NiN4H6O4 (C2/m)
functional: rev-vdW-DF2
atomic volume: 9.5 Å3/atom

Mg3Al2P4 (C2/c)
functional: DFT (PBEsol)
atomic volume: 19.5 Å3/atom

Au5Cu3 (I4mm), at 4 GPa
functional: DFT (PBEsol)
atomic volume: 14.7 Å3/atom

Ba2CoKN (P4/mmm)
functional: r²SCAN+rVV10
atomic volume: 26.0 Å3/atom